{"compound": "HfPtSTe₅Zr", "space_group": "Cm", "method": "PET-OMAD-S (machine-learned potential)", "remark": "doubtful: it includes the strain energy of another functional's geometry", "alloy formation enthalpy from the Cm parent compounds HfZrPtS₆ and HfZrPtTe₆ [meV/atom]": 26.59}
{"compound": "HfPtS₅TeZr", "space_group": "Cm", "method": "OFR2", "remark": "doubtful: it includes the strain energy of another functional's geometry", "alloy formation enthalpy from the Cm parent compounds HfZrPtS₆ and HfZrPtTe₆ [meV/atom]": 12.52}